{"formula": "RaPuCl6", "sg": "#148", "xc": "r2SCAN+U", "electrons per atom (filled shells, Pu 6d)": 2.2, "electrons per atom (filled shells, Pu 5f)": 4.8, "band centre from the valence band top (filled shells, Pu 5f) [eV]": -1.46, "electrons per atom (filled shells, Cl 3p)": 5.4, "band centre from the valence band top (filled shells, Cl 3p) [eV]": -1.28}
{"formula": "SrPt3Ge", "sg": "#129", "xc": "r2SCAN", "electrons per atom (filled shells, Pt 5d)": 9.1, "band centre from the Fermi level (filled shells, Pt 5d) [eV]": -3.05, "electrons per atom (filled shells, Ge 4s)": 1.5, "band centre from the Fermi level (filled shells, Ge 4s) [eV]": -9.40, "electrons per atom (filled shells, Ge 4p)": 3.0, "band centre from the Fermi level (filled shells, Ge 4p) [eV]": -3.94}
{"formula": "WMoS4", "sg": "#164", "xc": "r2SCAN+rVV10", "electrons per atom (filled shells, W 5d)": 4.9, "electrons per atom (filled shells, Mo 4d)": 5.1, "band centre from the valence band top (filled shells, Mo 4d) [eV]": -3.80, "electrons per atom (filled shells, S 3p)": 4.3, "band centre from the valence band top (filled shells, S 3p) [eV]": -4.10}
{"formula": "Ca3Mn4Si4", "sg": "#217", "xc": "r2SCAN", "electrons per atom (filled shells, Mn 3d)": 5.7, "band centre from the valence band top (filled shells, Mn 3d) [eV]": -2.91, "electrons per atom (filled shells, Si 3p)": 3.8, "band centre from the valence band top (filled shells, Si 3p) [eV]": -2.48}
{"formula": "Cs2ThI4Br2", "sg": "#12", "xc": "r2SCAN+rVV10", "electrons per atom (filled shells, Cs 5p)": 6.0, "band centre from the valence band top (filled shells, Cs 5p) [eV]": -7.18, "electrons per atom (filled shells, Th 6d)": 2.3, "electrons per atom (filled shells, Th 5f)": 0.6, "band centre from the valence band top (filled shells, Th 5f) [eV]": -0.88, "electrons per atom (filled shells, I 5p)": 5.4}
{"formula": "TiNb14V", "sg": "#123", "xc": "r2SCAN", "electrons per atom (filled shells, Ti 3d)": 2.8, "band centre from the Fermi level (filled shells, Ti 3d) [eV]": -1.18, "electrons per atom (filled shells, Nb 4d)": 4.3, "band centre from the Fermi level (filled shells, Nb 4d) [eV]": -1.68, "electrons per atom (filled shells, V 3d)": 3.7, "band centre from the Fermi level (filled shells, V 3d) [eV]": -1.44}
{"formula": "BaCuP", "sg": "#187", "xc": "r2SCAN", "electrons per atom (filled shells, Ba 5p)": 6.0, "band centre from the valence band top (filled shells, Ba 5p) [eV]": -14.00, "electrons per atom (filled shells, Cu 3d)": 9.8, "band centre from the valence band top (filled shells, Cu 3d) [eV]": -3.32, "electrons per atom (filled shells, P 3p)": 4.7, "band centre from the valence band top (filled shells, P 3p) [eV]": -3.00}
{"formula": "KPb2LaCl8", "sg": "#47", "xc": "r2SCAN+rVV10", "electrons per atom (filled shells, K 3p)": 6.0, "band centre from the valence band top (filled shells, K 3p) [eV]": -11.03, "electrons per atom (filled shells, Pb 6s)": 2.0, "band centre from the valence band top (filled shells, Pb 6s) [eV]": -5.74, "electrons per atom (filled shells, Pb 6p)": 1.2, "electrons per atom (filled shells, La 5d)": 1.5}
{"formula": "Hf3Zr3MnSb2", "sg": "#189", "xc": "r2SCAN", "electrons per atom (filled shells, Sb 5s)": 1.4, "band centre from the Fermi level (filled shells, Sb 5s) [eV]": -10.37, "electrons per atom (filled shells, Sb 5p)": 3.7, "band centre from the Fermi level (filled shells, Sb 5p) [eV]": -3.71}
{"formula": "La6Ag5Zn", "sg": "#71", "xc": "r2SCAN", "electrons per atom (filled shells, La 5d)": 2.3, "band centre from the Fermi level (filled shells, La 5d) [eV]": -1.71, "electrons per atom (filled shells, La 4f)": 0.1, "band centre from the Fermi level (filled shells, La 4f) [eV]": -1.39, "electrons per atom (filled shells, Ag 4d)": 9.7, "band centre from the Fermi level (filled shells, Ag 4d) [eV]": -5.08}
{"formula": "CsBaInF6", "sg": "Imma", "xc": "r2SCAN", "electrons per atom (filled shells, Cs 5p)": 6.0, "band centre from the valence band top (filled shells, Cs 5p) [eV]": -4.68, "electrons per atom (filled shells, Ba 5p)": 5.9, "band centre from the valence band top (filled shells, Ba 5p) [eV]": -8.80, "electrons per atom (filled shells, In 5s)": 0.4, "band centre from the valence band top (filled shells, In 5s) [eV]": -4.55}
{"formula": "LaCrGa5", "sg": "P4/mmm", "xc": "r2SCAN", "electrons per atom (filled shells, La 5d)": 2.6, "band centre from the Fermi level (filled shells, La 5d) [eV]": -2.63, "electrons per atom (filled shells, La 4f)": 0.2, "band centre from the Fermi level (filled shells, La 4f) [eV]": -1.45, "electrons per atom (filled shells, Cr 3d)": 5.1, "band centre from the Fermi level (filled shells, Cr 3d) [eV]": -2.00}
{"formula": "CsGa7", "sg": "#166", "xc": "r2SCAN", "electrons per atom (filled shells, Cs 5p)": 5.9, "band centre from the Fermi level (filled shells, Cs 5p) [eV]": -10.16, "electrons per atom (filled shells, Ga 4s)": 1.1, "band centre from the Fermi level (filled shells, Ga 4s) [eV]": -6.67, "electrons per atom (filled shells, Ga 4p)": 2.0, "band centre from the Fermi level (filled shells, Ga 4p) [eV]": -3.88}
{"formula": "Ca2Ga2O2Se3", "sg": "#164", "xc": "r2SCAN+rVV10", "electrons per atom (filled shells, Se 4p)": 4.7, "band centre from the valence band top (filled shells, Se 4p) [eV]": -3.35}
{"formula": "Mg2Pt2Zn", "sg": "#71", "xc": "r2SCAN", "electrons per atom (filled shells, Pt 5d)": 9.4, "band centre from the Fermi level (filled shells, Pt 5d) [eV]": -3.42, "electrons per atom (filled shells, Zn 3d)": 10, "band centre from the Fermi level (filled shells, Zn 3d) [eV]": -7.39}
{"formula": "C13H14O3S", "sg": "#2", "xc": "r2SCAN+rVV10", "electrons per atom (filled shells, C 2p)": 2.8, "band centre from the valence band top (filled shells, C 2p) [eV]": -5.06, "electrons per atom (filled shells, H 1s)": 0.7, "band centre from the valence band top (filled shells, H 1s) [eV]": -5.65, "electrons per atom (filled shells, O 2p)": 4.5, "band centre from the valence band top (filled shells, O 2p) [eV]": -5.19}
{"formula": "LaSc2MgPt2", "sg": "#164", "xc": "r2SCAN", "electrons per atom (filled shells, La 5d)": 2.4, "band centre from the Fermi level (filled shells, La 5d) [eV]": -1.88, "electrons per atom (filled shells, La 4f)": 0.1, "band centre from the Fermi level (filled shells, La 4f) [eV]": -1.83, "electrons per atom (filled shells, Sc 3d)": 1.9, "band centre from the Fermi level (filled shells, Sc 3d) [eV]": -2.14}
{"formula": "Nb2CrIr9", "sg": "#123", "xc": "r2SCAN", "electrons per atom (filled shells, Nb 4d)": 4.1, "band centre from the Fermi level (filled shells, Nb 4d) [eV]": -3.74, "electrons per atom (filled shells, Cr 3d)": 4.9, "band centre from the Fermi level (filled shells, Cr 3d) [eV]": -2.42, "electrons per atom (filled shells, Ir 5d)": 7.9, "band centre from the Fermi level (filled shells, Ir 5d) [eV]": -3.59}
{"formula": "C13H19NO", "sg": "#9", "xc": "r2SCAN+rVV10", "electrons per atom (filled shells, C 2p)": 3.0, "band centre from the valence band top (filled shells, C 2p) [eV]": -4.21, "electrons per atom (filled shells, H 1s)": 0.7, "band centre from the valence band top (filled shells, H 1s) [eV]": -4.79, "electrons per atom (filled shells, O 2p)": 4.8, "band centre from the valence band top (filled shells, O 2p) [eV]": -3.12}
{"formula": "Ca3Mg2Ga4", "sg": "#12", "xc": "r2SCAN", "electrons per atom (filled shells, Ga 4s)": 1.4, "band centre from the Fermi level (filled shells, Ga 4s) [eV]": -6.19, "electrons per atom (filled shells, Ga 4p)": 3.1, "band centre from the Fermi level (filled shells, Ga 4p) [eV]": -1.84}
{"formula": "Y2PtGa3", "sg": "#69", "xc": "r2SCAN", "electrons per atom (filled shells, Y 4d)": 2.0, "band centre from the Fermi level (filled shells, Y 4d) [eV]": -2.60, "electrons per atom (filled shells, Pt 5d)": 8.9, "band centre from the Fermi level (filled shells, Pt 5d) [eV]": -3.49, "electrons per atom (filled shells, Ga 4s)": 1.1, "band centre from the Fermi level (filled shells, Ga 4s) [eV]": -6.95}
{"formula": "DyPdGe", "sg": "#44", "xc": "r2SCAN", "electrons per atom (filled shells, Ge 4p)": 3.1, "band centre from the Fermi level (filled shells, Ge 4p) [eV]": -2.88}
{"formula": "Mg3CoRh2Sn3", "sg": "#189", "xc": "r2SCAN", "electrons per atom (filled shells, Sn 5p)": 3.1, "band centre from the Fermi level (filled shells, Sn 5p) [eV]": -3.44}
{"formula": "C14H24N6Rb2", "sg": "P-1", "xc": "r2SCAN+rVV10", "electrons per atom (filled shells, H 1s)": 0.5, "band centre from the valence band top (filled shells, H 1s) [eV]": -8.22}